First-principles data

[DFT (PBEsol)] TaNbMoMn in P4mm, no. 99: ΔHf = -0.1 eV per atom
[r2SCAN+D3(BJ)] Ti2ZnGe3 in Amm2, no. 38: ΔHf = -0.4 eV per atom
[MACE-MPA-0 (machine-learned potential)] Fe3CoPt4Ni6 in Pm, no. 6: ΔHf = 0.0 eV per atom
[hybrid DFT (HSE06)] V8Sn in I4/mmm (remark: doubtful: it includes the strain energy of another functional's geometry): ΔHf = -0.1 eV per atom
[OFR2] LaRhPdGa2 in P4/nmm, no. 129 (remark: doubtful: it includes the strain energy of another functional's geometry): ΔHf = -0.9 eV per atom
[DFT (r2SCAN)] Li2Ta3N5 in C2/m, no. 12: ΔHf = -1.3 eV per atom
[MACE-MPA-0 (machine-learned potential)] Mo2Pd10CuAg3 in Amm2, no. 38: ΔHf = -0.1 eV per atom
[HSE06+D3(BJ)] TaPtSe5 in Cmcm, no. 63, 2D slab, 1 layer thick (remark: doubtful: it includes the strain energy of another functional's geometry): ΔHf = -0.4 eV per atom
[r2SCAN+SOC] NaHgSe in C2/m (remark: doubtful: it includes the strain energy of another functional's geometry): ΔHf = -0.7 eV per atom
[rVV10] BaPd2P4 in I4/mmm, no. 139: ΔHf = -0.6 eV per atom
[DFT (PBEsol)] ScSeS in C2/m: ΔHf = -1.5 eV per atom
[SevenNet-0 (machine-learned potential)] MgYHgTl in F-43m, no. 216: ΔHf = -0.4 eV per atom